{"compound": "interstitial O in amorphous In-Ga-Zn oxide (In:Ga:Zn = 3:1:2)", "system": "at a site where it rests at charge 0 as a peroxide ion, with O bonded to Zn at 1.99 Å, In at 2.29 Å, In at 2.36 Å, and O bonded to In at 2.15 Å, In at 2.48 Å", "method": "HISS", "remark": "a learned potential made the glass; not checked against measurements, and a related check on crystals missed; one site in one model", "(0/2-) level's depth below the conduction band minimum [eV]": 1.39, "(0/2-) level relative to the valence band maximum [eV]": 1.72}